Simulation summary

HfPdSi (P21/m) / r2SCAN / plasma frequency 1.85 eV / RMS Fermi velocity 2.96 ×10⁵ m/s / ρ0λ product 45.8 ×10⁻¹⁶ Ω m² / plasma frequency along the direction where it is lowest 1.41 eV / largest principal value of ωp 2.42 eV / resistivity × MFP along the best axis 29.8 ×10⁻¹⁶ Ω m²
Hf3IrN (Cmcm, #63) / r2SCAN / interband ε2 averaged over 800–2500 nm 32
NaGdTiO4 (Pbcm, #57) / r2SCAN / formation energy from the elements -3.2 eV/atom
TiMnIr6 (P4/mmm) / r2SCAN / formation energy from the elements -0.5 eV/atom
Fr2Mn3S4 (Ibam, #72) / r2SCAN+rVV10 / calculated minimum direct band gap 2.30 eV / calculated band gap with SOC 2.27 eV
FrTe2O6 (R-3m) / r2SCAN / me* 0.26 m₀
Pd6BBi2 (Fm-3m, #225) / r2SCAN / DOS at the Fermi level (SOC included) 0.40 per eV per atom
MgPt7Sn2P2 (I4/mmm, #139) / HSE06 / calculated band gap with SOC 0.00 eV